DFT results

Measurements on bulk AgCl (Fm-3m) find a band gap of 3.33 eV (approximate). PBE gives a B1 AgCl(0 0 1) slab (8.4 Å slab) a computed band gap of 1.14 eV.

Measurements on CuCrO2 (R-3m) find a band gap of 3.2 eV. LAK predicts that CuCrO2 [C2/m, monoclinic] has a computed widest gap near the Fermi level of 2.039 eV and a computed gap between filled and empty levels of 2.039 eV.